Calculated properties

With r2SCAN on HSE06 geometries, we obtain for Re_Zn in ZnO (charge +2, spin 3/2, about Cs symmetry, nucleus: Zn with 4 O at 1.94 to 1.99 Å, 3.55 Å from the atom with the most spin, mean of 2 alike) a ⁶⁷Zn quadrupolar coupling constant C_Q of 13.8 MHz and an atomic spin population (Voronoi partitioning) of 0.018 electrons.